crystal; space group; case; method; lowest optical phonon at the zone centre (negative if imaginary) [cm⁻¹]
CdTe; -; +1.5% uniaxial strain along [110]; DFT-r2SCAN; 134.0
orthorhombic NiMnCo₂B₂; Fmm2; +2.25% shear strain between [001] and [100]; MACE-MPA-0 (machine-learned potential); 137.9